Calculated properties

At the r²SCAN level, MnRh2WO8 (P2/m) shows an energy of formation of -1.63 eV per atom.

According to PBEsol, pyrite-type SiN2 (ε_[001] = -2.4%, uniaxial) (remark: doubtful) has a hole mass (harmonic mean over directions) of 0.714 m_e.

At the r²SCAN level, intermetallic Cr2Al9 (P21/c, #14) shows a net moment of 0.23 μB per atom.

At the r2SCAN50 level, InSbS2 (R3m, #160) (+1.5% isotropic strain within the (0001) plane) shows a calculated smallest direct gap of 2.154 eV.

At the HSE06+D3 level, C6H10O6 (C2) (at 2 GPa) shows a calculated band gap of 5.99 eV.

According to PBEsol, Sn3Mg2Se2Te3 (Immm, #71) (-0.75% isotropic strain within the (001) plane) has an energy relative to the unstrained cell of 0.997 meV/atom and a mean in-plane stress, positive in tension of -0.775 GPa.

At the PET-OMat-S (machine-learned potential) level, FeV2Si2 (iron vanadium silicide) (P4/mbm, #127) (remark: doubtful: it relaxed to a cell whose proportions differ from the given one's by over 8%) shows a volume of 12.7 Å³ per atom.

At the HSE06 level, Ag2IrBr6 (silver iridium bromide) (Fm-3m, #225) shows a calculated band gap of 0.00 eV.

According to r²SCAN, intermetallic Pd5Ni4 (Immm, #71) (ε_[100] = +1%, uniaxial) has a density of states within about 0.2 eV of the Fermi level of 0.911 states/eV per atom, a spin polarisation near the Fermi level of -70.57 %, a largest spin moment on one atom of 1.014 μB, an energy relative to the unstrained cell of 0.485 meV/atom and a uniaxial stress, positive in tension of 1.420 GPa.

According to HSE06, TaW6Co (P4/mmm) has a net moment of 0.29 μB per atom.

According to r²SCAN, Ag2HfSe3 (silver hafnium selenide) (C2/m, #12) has an energy of formation of -0.79 eV per atom.

According to PBEsol, KGdRu2O6 (potassium gadolinium ruthenium oxide) (P4/mmm, #123) (fixed KLaRu2O6 cell) (remark: doubtful) has a largest spin moment on one atom of 6.768 μB.

According to HSE06, RbLiH2Br2Cl2 (C2, #5) (+2.4% uniaxial deformation along [010], cell otherwise fixed) has a mean distance to the nearest neighbour of 1.932 Å, a shortest distance from Li to its first shell of neighbours of 2.488 Å and a longest distance from Li to its first shell of neighbours of 2.525 Å.

At the HSE06 level, Mg2GeTe4 (I-42m, #121) shows a density of 4.254 g/cm³, a mean distance to the nearest neighbour of 2.649 Å, a lattice constant a of 6.602 Å, a lattice constant c of 11.31 Å and a mean distance from the Ge site to its 4 nearest neighbours of 2.588 Å.

At the PBEsol+D3(BJ) level, Be2Si2P3As (P1) (P1 order with 58% unlike pairs) (remark: doubtful: it includes the strain energy of another functional's geometry) shows an energy relative to the C2 order of 38.37 meV/atom.

According to SevenNet-l3i5 (machine-learned potential), intermetallic Ru3Pt2Ni (P3m1, #156) has a lowest optical phonon at the zone centre (negative if imaginary) of 45.78 cm⁻¹.